a T-phase (P42/nmc) ZrO2 (100) film with 8 layers of metal ions and vacuum on both sides (indexed on a 3.6 × 3.6 × 5.2 Å cell, with 1 × (O added as a peroxide) on each face per 37 Å² cell) was studied in HSE06 on r2SCAN+rVV10 geometries (remark: not checked against measurements; it may have no barrier to the lower form; only metastable; the k-mesh can miss a band edge), where its ionisation energy (mean of both faces) equals 7.05 eV, its electron affinity (mean of both faces) equals 2.22 eV and its calculated band gap (counting any surface states) equals 4.84 eV.
Within r2SCAN+rVV10, a free-standing (100) film of 8 cation layers cut from tetragonal (P42/nmc) HfO2 (indexed on a 3.6 × 3.6 × 5.2 Å cell, with 4 H2O taken up on each face per 37 Å² cell) (remark: not checked against measurements; it may have no barrier to the lower form; some molecules are loosely bound and turn easily; sensitive to the arrangement of H; only metastable; the k-mesh can miss a band edge) is found to have an ionisation energy (face with the higher vacuum level) of 7.26 eV, an ionisation energy (face with the lower vacuum level) of 6.68 eV, an electron affinity (face with the higher vacuum level) of 2.35 eV, an electron affinity (face with the lower vacuum level) of 1.77 eV and a calculated band gap (counting any surface states) of 4.91 eV.
a free-standing (100) film of 6 cation layers cut from non-polar orthorhombic (Pbcn) Hf0.5Zr0.5O2 (indexed on a 4.9 × 5.7 × 5.2 Å cell, Hf and Zr in alternate planes, at +3% biaxial strain, bare) was studied in r2SCAN+rVV10 (remark: the same calculation in HSE06 missed its lab check; the k-mesh can miss a band edge), where its ionisation energy (from the bulk band edge, mean of both faces) equals 7.96 eV.